According to HISS, nitrogen incorporated in place of oxygen in an amorphous In-Zn-O network (In-to-Zn ratio of 1 to 2) (4-fold O site, pre-defect distances 1.96/2.03 Å to Zn and 2.06/2.46 Å to In) (remark: a learned potential made the glass; not checked against measurements, and a related check on crystals missed; one site in one model) has an E_CBM - E(+/-) of 0.92 eV and an E(+/-) - E_VBM of 1.91 eV.
According to HSE06 (relaxed in HSE06), V_O in amorphous In-Ga-O (In:Ga = 3:1 at. ratio) (180-atom supercell, sample 5) (remark: a learned potential made the glass; not checked against measurements; the RPA puts such levels lower in energy; corrected for the glass's own relaxation) has a defect level +2/0 below E_C (positive = below the CBM), with each charge state at its minimum-energy site of -0.66 eV.
At the r2SCAN meta-GGA level, oxygen interstitial defect in amorphous In-Ga-Zn oxide of metal composition In:Ga:Zn = 1:3:2 (peroxide-type site, coordination in charge state 0: O_a (Ga 1.87 Å, Zn 2.05 Å), O_b (Zn 2.07 Å, In 2.14 Å)) (remark: a learned potential made the glass; not checked against measurements, and a related check on crystals missed; a single hole may be bound too weakly; one site in one model; a lower form of another sort isn't counted) shows an E_CBM - E(0/-) of 0.71 eV, an E_CBM - E(-/2-) of 1.32 eV, an E(0/-) - E_VBM of 1.06 eV and an E(-/2-) - E_VBM of 0.45 eV.
At the r2SCAN meta-GGA level, oxygen interstitial defect in amorphous In-Ga-Zn oxide of metal composition In:Ga:Zn = 4:1:1 (at a site where it rests at charge 0 as a peroxide ion, with O bonded to Zn at 2.08 Å, In at 2.16 Å, and O bonded to In at 2.18 Å, In at 2.31 Å, Zn at 2.36 Å) (remark: a learned potential made the glass; not checked against measurements, and a related check on crystals missed; the RPA puts such levels lower in energy; one site in one model) shows an E_CBM - E(0/2-) of 0.38 eV.
According to DD-PBE0, N on O's site in amorphous In-Zn oxide (In:Zn = 1:1) (at an O site originally bonded to Zn at 1.95 Å, In at 2.07 Å, Zn at 2.08 Å, In at 2.14 Å) (remark: a learned potential made the glass; not checked against measurements, and a related check on crystals missed; a single hole may be bound too weakly; one site in one model) has an E_CBM - E(+/0) of 1.26 eV, an E_CBM - E(0/-) of 1.22 eV, an E(+/0) - E_VBM of 1.36 eV and an E(0/-) - E_VBM of 1.40 eV.
At the HSE06 hybrid DFT level, a substitutional fluorine impurity (F_O) in amorphous Ga2O3 (in place of an O atom that had three Ga nearest neighbors at 1.82, 1.91 and 1.95 Å) (remark: a learned potential made the glass; not checked against measurements; one site in one model; the ion has left its site, so it's more like an interstitial near a neutral vacancy) shows an E_CBM - E(+/-) of -0.34 eV.
According to HSE06 (relaxed in HSE06), nitrogen incorporated in place of oxygen in an amorphous Ga-Zn-O network (Ga-to-Zn ratio of 1 to 2) (on a fourfold-coordinated O site with Zn neighbors at 1.96, 1.97, 1.99 and 2.00 Å in the defect-free host) (remark: a learned potential made the glass; not checked against measurements, and a related check on crystals missed; one site in one model) has an E_CBM - E(+/0) of 2.01 eV, an E_CBM - E(0/-) of 1.01 eV, an E(+/-) - E_VBM of 1.44 eV, an E(+/0) - E_VBM of 0.94 eV and an E(0/-) - E_VBM of 1.93 eV.
According to r2SCAN meta-GGA, chlorine substituting for oxygen in amorphous InGaZnO4 generated with a cooling rate of 3 K/ps (oxygen site, original nearest neighbors: Ga 1.84 Å, In 2.06 Å, In 2.12 Å) (remark: a learned potential made the glass; not checked against measurements; one site in one model; the ion has left its site, so it's more like an interstitial near a neutral vacancy; includes a lasting rearrangement of the glass) has an E_CBM - E(+/-) of -0.87 eV.
According to HISS, self-trapped holes (a peroxide at charge +2) in amorphous In-Ga-Zn oxide (In:Ga:Zn = 10:1:1) (on atoms within a few Å of an O site at the top of the valence band, originally bonded to In at 2.04 Å, In at 2.06 Å, In at 2.11 Å) (remark: a learned potential made the glass; not checked against measurements, and a related check on crystals missed; one site in one model) has an E_CBM - E(2+/0) of 1.54 eV and an E(2+/0) - E_VBM of 1.40 eV.
At the HISS level, the O-site N dopant in amorphous InGaZnO (In/Ga/Zn = 4/2/3) (threefold O site in the pristine host, with Ga at 1.83 Å, Zn at 2.03 Å and In at 2.18 Å) (remark: a learned potential made the glass; not checked against measurements, and a related check on crystals missed; a single hole may be bound too weakly; one site in one model) shows an E_CBM - E(+/0) of 1.15 eV, an E_CBM - E(0/-) of 0.37 eV, an E(+/0) - E_VBM of 1.89 eV and an E(0/-) - E_VBM of 2.67 eV.
According to HISS, an interstitial O2 molecule in amorphous In-Ga-Zn oxide (In:Ga:Zn = 1:4:1) (at a site beside a void where it rests at charge 0 as a triplet O2 molecule, with O bonded to no metal, and O bonded to In at 2.62 Å) (remark: a learned potential made the glass; not checked against measurements, and a related check on crystals missed; one site in one model) has an E_CBM - E(-/2-) of 1.19 eV.
At the HSE06 hybrid DFT level, self-trapped holes (a peroxide at charge +2) in amorphous In-Ga-Zn oxide (In:Ga:Zn = 5:1:3) (mean over sites at the top of the valence band) (remark: a learned potential made the glass; not checked against measurements, and a related check on crystals missed) shows an E_CBM - E(2+/0) of 1.26 eV and an E(2+/0) - E_VBM of 0.84 eV.
At the r2SCAN meta-GGA level, nitrogen incorporated in place of oxygen in an amorphous In-Zn-O network (In-to-Zn ratio of 5 to 1) (in place of an O atom that had three In nearest neighbors at 2.09, 2.14 and 2.19 Å) (remark: a learned potential made the glass; not checked against measurements, and a related check on crystals missed; the RPA puts such levels lower in energy; one site in one model) shows an E_CBM - E(+/-) of -0.20 eV.
At the HSE06 (relaxed in HSE06) level, the O-site F dopant in amorphous InGaZnO (In/Ga/Zn = 3/1/2) (in place of an O atom that had three In nearest neighbors at 2.07, 2.13 and 2.15 Å) (remark: a learned potential made the glass; not checked against measurements; one site in one model; the ion has left its site, so it's more like an interstitial near a neutral vacancy) shows an E_CBM - E(+/-) of -0.93 eV.
According to dielectric-dependent range-separated hybrid r²SCAN, SH on N's site in free-standing monolayer h-BN (remark: the conduction band edge is a weakly bound state; such values missed their lab check) has an E_CBM - E(+/0) of 6.94 eV and an E_CBM - E(0/-) of 0.45 eV.
According to HSE06 hybrid DFT, the O-site F dopant in amorphous InGaZnO (In/Ga/Zn = 2/3/1) (on a threefold-coordinated O site with Ga (1.87, 1.93 Å) and In (2.18 Å) neighbors in the pristine host) (remark: a learned potential made the glass; not checked against measurements; one site in one model) has an E_CBM - E(+/-) of -1.30 eV.
According to HISS, oxygen interstitial defect in amorphous In-Ga-Zn oxide of metal composition In:Ga:Zn = 3:2:1 (site-averaged) (remark: a learned potential made the glass; not checked against measurements, and a related check on crystals missed) has an E_CBM - E(0/2-) of 1.24 eV and an E(0/2-) - E_VBM of 2.10 eV.
At the HISS level, fluorine incorporated in place of oxygen in an amorphous Ga-Zn-O network (Ga-to-Zn ratio of 1 to 5) (on O site, pre-defect bond distances 1.87 Å to Ga and 2.02/2.03/2.12 Å to Zn) (remark: a learned potential made the glass; not checked against measurements; one site in one model; the ion has left its site, so it's more like an interstitial near a neutral vacancy) shows an E_CBM - E(+/-) of -0.11 eV.
According to HSE06 hybrid DFT, interstitial hydrogen in amorphous indium zinc oxide (In:Zn = 2:1) (168-atom supercell, sample 6) (remark: a learned potential made the glass; not checked against measurements; the RPA puts such levels lower in energy) has a position of the (+1/-1) defect level below the bottom of the conduction band (energetically most favourable site for each charge, hydride centres only at -1) of -1.23 eV and a defect level +1/-1 below E_C (positive = below the CBM), with each charge state at its minimum-energy site of -0.88 eV.
According to HISS, nitrogen incorporated in place of oxygen in an amorphous In-Ga-O network (In-to-Ga ratio of 2 to 1) (4-fold O site, pre-defect distances 1.87/1.89 Å to Ga and 2.41/2.47 Å to In) (remark: a learned potential made the glass; not checked against measurements, and a related check on crystals missed; a single hole may be bound too weakly; one site in one model; a lower form of another sort isn't counted) has an E_CBM - E(+/0) of 1.59 eV, an E_CBM - E(0/-) of 2.06 eV, an E(+/0) - E_VBM of 1.78 eV and an E(0/-) - E_VBM of 1.31 eV.
At the DD-PBE0 level, O vacancy in amorphous In–Ga–Zn–O with a cation ratio In:Ga:Zn of 1:1:2 (162-atom supercell, sample 7) (remark: a learned potential made the glass; not checked against measurements) shows a defect level +2/0 below E_C (positive = below the CBM), with each charge state at its minimum-energy site of 0.31 eV.
At the DD-PBE0 level, nitrogen incorporated in place of oxygen in an amorphous In-Ga-O network (In-to-Ga ratio of 1 to 1) (on a threefold-coordinated O site with Ga (1.90, 1.92 Å) and In (2.24 Å) neighbors in the pristine host) (remark: a learned potential made the glass; not checked against measurements, and a related check on crystals missed; one site in one model; may include the glass's own relaxation; includes a lasting rearrangement of the glass) shows an E_CBM - E(+/-) of 1.09 eV and an E(+/-) - E_VBM of 2.48 eV.
At the r2SCAN meta-GGA level, interstitial H in amorphous In-Ga-Zn oxide (In:Ga:Zn = 2:2:1) (168-atom sample no. 2) (remark: a learned potential made the glass; not checked against measurements; the RPA puts such levels lower in energy) shows a position of the (+1/-1) defect level below the bottom of the conduction band (energetically most favourable site for each charge, hydride centres only at -1) of -0.89 eV and a defect level +1/-1 below E_C (positive = below the CBM), with each charge state at its minimum-energy site of -0.78 eV.
According to DD-PBE0, interstitial O in amorphous Ga-Zn oxide (Ga:Zn = 5:1) (at a site where it rests at charge 0 as a peroxide ion, with O bonded to Ga at 1.94 Å, Ga at 2.03 Å, and O bonded to Ga at 1.91 Å, Ga at 2.08 Å) (remark: a learned potential made the glass; not checked against measurements, and a related check on crystals missed; one site in one model) has an E_CBM - E(0/2-) of 2.36 eV and an E(0/2-) - E_VBM of 2.29 eV.